DFT results

With HSE, we obtain for Ca4GeTe3S2 (P1) an atomic volume of 28.5 A^3/atom.
With GGA-PBEsol, we obtain for triclinic Ag4Cu5 (#2) a calculated energy gap of 0.00 eV.